Simulation summary

- KMn2(PO4)3 (R-3): r²SCAN+U surface oxygen vacancy formation energy -0.21 eV
- GaOCl (Pca2_1): HSE06+D3 total magnetic moment per atom 0.00 Bohr magnetons per atom
- ScZrNb18V18C38 (R-3): r²SCAN volumetric mass density 6.79 g/cm^3, energy above the convex hull of competing phases 96 meV atom⁻¹, cohesive energy 7.10 eV per atom, DOS(EF) 0.43 per eV per atom
- Zr4C2ON (R-3m): r²SCAN volumetric mass density 6.90 g/cm^3, energy above the convex hull of competing phases 32 meV atom⁻¹, cohesive energy 7.44 eV per atom, DOS(EF) 0.32 per eV per atom
- Cu2GeTe3 (Imm2), (101) slab: r²SCAN surface energy 0.32 J/m2
- Na2Mg5HfTa4Ru4 (P4mm): r²SCAN rigidity modulus 37 GPa, Young's modulus 92 GPa
- NiPtSi (Pnma): r²SCAN bulk modulus B0 219 GPa
- AuSbP2F12 (Cmce), start: r²SCAN: G₀W₀@r²SCAN lowest direct r2SCAN+G0W0 bandgap 7.84 eV, ΔEg (direct minus fundamental, G0W0 from r²SCAN) 0.00 eV